Simulation summary

Formula  Space group  Case  Theory  Remark  Result
GdGaAl$_{3}$  I4mm  -  SevenNet-l3i5 (machine-learned potential)  -  lowest optical-branch frequency at the BZ center (negative for an imaginary mode) 44.68 cm-1
MgNi$_{2}$Cu$_{3}$  P6/mmm  -  EAM (force field)  -  lowest optical-branch frequency at the BZ center (negative for an imaginary mode) -52.85 cm-1
KGaC$_{2}$O$_{6}$  R$\bar{3}$  -  SevenNet-0 (machine-learned potential)  -  lowest optical-branch frequency at the BZ center (negative for an imaginary mode) 103.0 cm-1
ScPtAu  I4mm  -  PET-OMat-S (machine-learned potential)  -  lowest optical-branch frequency at the BZ center (negative for an imaginary mode) 79.37 cm-1
D022 VNi$_{3}$  -  +1.5% biaxial strain in the (001) plane, other dimensions held  r²SCAN  -  lowest optical-branch frequency at the BZ center (negative for an imaginary mode) 198.3 cm-1
Ir$_{2}$RhNi  I$\bar{4}$m2  -  PET-OMat-S (machine-learned potential)  -  lowest optical-branch frequency at the BZ center (negative for an imaginary mode) 137.9 cm-1
ScSbSe  P4/nmm  -  HSE06  -  lowest optical-branch frequency at the BZ center (negative for an imaginary mode) 48.67 cm-1
Au$_{6}$As$_{2}$O$_{6}$SeS  R3  -  r²SCAN  -  lowest optical-branch frequency at the BZ center (negative for an imaginary mode) 26.08 cm-1
BaYB$_{2}$O$_{6}$  R$\bar{3}$  on the lattice of BaScB2O6  SevenNet-0 (machine-learned potential)  -  lowest optical-branch frequency at the BZ center (negative for an imaginary mode) -28.49 cm-1
VP$_{4}$ (vanadium tetraphosphide)  C2/c  -2.4% biaxial strain in the (100) plane, other dimensions held  HSE06  -  lowest optical-branch frequency at the BZ center (negative for an imaginary mode) 120.8 cm-1
Tl3SO4F  P-43m  -  PBEsol  -  lowest optical-branch frequency at the BZ center (negative for an imaginary mode) -45.59 cm-1; average high-frequency dielectric constant 4.000; directionally averaged long-wavelength refractive index 2.000; optical anisotropy Δn (n$_{e}$ − n$_{o}$) 0.000
Ga$_{2}$Al$_{2}$Te$_{3}$S$_{3}$  Cm  -  r2SCAN+rVV10  -  lowest optical-branch frequency at the BZ center (negative for an imaginary mode) 38.64 cm-1
In$_{3}$Ga$_{4}$As$_{7}$  R3m  -  PBEsol  -  lowest optical-branch frequency at the BZ center (negative for an imaginary mode) 28.15 cm-1; κ$_{l}$,avg (300 K) 13.43 W/(m·K); κ$_{L}$ (⊥ c, 300 K) 14.70 W/(m·K); κ$_{L}$,c(300 K) 10.88 W/(m·K); mean κ$_{lat}$ of the monoisotopic crystal at T = 300 K 13.51 W/(m·K)
BaPbSe$_{2}$  R$\bar{3}$m  -  PBEsol  -  lowest optical-branch frequency at the BZ center (negative for an imaginary mode) 46.78 cm-1; average high-frequency dielectric constant 8.742; directionally averaged long-wavelength refractive index 2.957
tetradymite-type Bi$_{2}$Te$_{2}$Se  -  -  GFN1-xTB (tight binding)  -  lowest optical-branch frequency at the BZ center (negative for an imaginary mode) 41.77 cm-1
RuNi2Cu  P-6m2  +0.5% biaxial strain in the (11-20) plane  r²SCAN  -  lowest optical-branch frequency at the BZ center (negative for an imaginary mode) 93.90 cm-1
BaRu$_{2}$P$_{2}$  I4/mmm  -  PBEsol  -  lowest optical-branch frequency at the BZ center (negative for an imaginary mode) 81.38 cm-1
AlZn$_{3}$  R$\bar{3}$m  -  PET-OMat-S (machine-learned potential)  doubtful: the cells may differ in a second way, such as a distortion that only some of them made, so their differences needn't come from the stated change  lowest optical-branch frequency at the BZ center (negative for an imaginary mode) 95.49 cm-1
Lu$_{2}$Sc$_{3}$AgSe$_{8}$  R3m  -  PBEsol  -  lowest optical-branch frequency at the BZ center (negative for an imaginary mode) 46.93 cm-1
MnCo$_{4}$Ga$_{3}$  R$\bar{3}$m  -3.6% biaxial strain in the (0001) plane, other dimensions held  SevenNet-0 (machine-learned potential)  -  lowest optical-branch frequency at the BZ center (negative for an imaginary mode) 128.3 cm-1
ScGa$_{2}$  P6/mmm  -  PBEsol  -  lowest optical-branch frequency at the BZ center (negative for an imaginary mode) 52.74 cm-1
TaNbWMo  I4/mmm  -0.5% biaxial strain in the (001) plane  HSE06  -  lowest optical-branch frequency at the BZ center (negative for an imaginary mode) 114.9 cm-1
Rh$_{2}$ZnIn  P4/mmm  +2% biaxial strain in the (110) plane, other dimensions held  r²SCAN  -  lowest optical-branch frequency at the BZ center (negative for an imaginary mode) 113.0 cm-1
AlP (aluminum phosphide)  P4$_{2}$/mnm  on the lattice of AlAs  HSE06  -  lowest optical-branch frequency at the BZ center (negative for an imaginary mode) 83.87 cm-1